Computed values

LAK on r2SCAN geometries run on amorphous phase of InGaZnO₄ (270 K/ps quench), O atom (bonded to 2 In and 1 Ga; to 2 In, 1 Ga and 1 Zn without the defect; 3.18 Å from the defect) at an O vacancy (charge +2; the missing O was bonded to 3 In and 1 Ga; nearest metals In at 2.0 Å, In at 2.2 Å, Ga at 2.8 Å, In at 2.8 Å and In at 3.5 Å) (remark: such values missed their lab check; a learned potential made the glass; the structure isn't a minimum in HSE06; includes a lasting rearrangement of the glass) finished: quadrupole coupling C_Q of ¹⁷O = 5.17 MHz